## MgRh$_{4}$Zn$_{8}$ (No. 139)
r2SCAN results
lightness in the CIE L*a*b* color space: 75
CIE 1976 a* coordinate: 2
b* (CIELAB color): 7
CIELAB chroma C*: 8

## LaInGaSn (Pmmm)
r2SCAN results
Drude plasma frequency: 6.06 eV
RMS Fermi velocity: 9.13 ×10⁵ m/s
ρ·λ: 13.1 ×10⁻¹⁶ Ω m²
minimum plasma frequency: 5.65 eV
maximum plasma energy ħω_p: 6.54 eV
ρ × λ (best axis): 11.7 ×10⁻¹⁶ Ω m²

## Sc$_{2}$AgAl (No. 225)
r2SCAN results
mean atoms-in-molecules (AIM) basin volume for Sc: 12.4 Å3
mean atoms-in-molecules (AIM) basin volume for Ag: 27.1 Å3
mean atoms-in-molecules (AIM) basin volume for Al: 27.9 Å3

## CaC2-type barium peroxide
HSE06 results
calculated bandgap: 3.82 eV